compound, symmetry, method, lowest optical phonon at the zone centre (negative if imaginary) [cm⁻¹]
cubic HfNiGe (hafnium nickel germanide), F4̄3m, PET-OMat-S (machine-learned potential), 191.3